Formula	Space group	Method	Result
tetragonal AlCuGeS4	I-4, #82	HSE06 hybrid DFT	calculated direct gap E_g^dir 3.17 eV
melilite-type Ba2CuGe2O7	-	r2SCAN+U	total magnetic moment per atom 0.00 μ_B/atom
CeOBr2	P63/mmc	HSE06+D3	volume per atom 22.3 Å³/atom
orthorhombic Ba5Bi3O	Fmmm, #69	r2SCAN meta-GGA	enthalpy of formation -1.57 eV per atom
rhombohedral Al4C5Ta2	R-3m, #166	DFT (PBEsol)	ω_log (with SOC) 20.6 meV; λ_L (clean limit, with SOC) 90 nm; clean-limit coherence length with SOC 116 nm; superconducting gap anisotropy on the Fermi surface including spin-orbit coupling 27 %; λ_ep⟨(ħω)²⟩ including spin–orbit effects 825 meV²
rhombohedral ordered CdSe0.2S0.8	R3m, #160	strained cells' stresses (r2SCAN)	P-wave modulus M as provided to AMSET 81 GPa
tetragonal Ba2NbS4	I4/mmm, #139	r2SCAN meta-GGA	theoretical density 4.47 g/cm³; formation energy ΔE_cp relative to the most competing phases 25 meV atom⁻¹; energy of cohesion 5.11 eV per atom; N(E_F) 0.29 per eV per atom
orthorhombic ordered Ge0.5Si0.5O2	C222_1, #20	r2SCAN meta-GGA	shear modulus of elasticity 33 GPa; Young's modulus E 63 GPa